Computed values

amorphous SiO2 with a monoclinic HfO2(001) overlayer, Hf atom (bonded to 6 O at 2.05 to 2.32 Å and 1 Si at 2.82 Å; 1.9 Å from the defect's centre; 1.0 Å into the monoclinic HfO2 from the interface) at an O vacancy (charge 0; 0.6 Å into the amorphous SiO2 from the interface) in a stack
functional: hybrid DFT (HSE06)
remark: one small model of the interface
intrinsic-atomic-orbital (IAO) charge of Hf (ground state): 1.46 e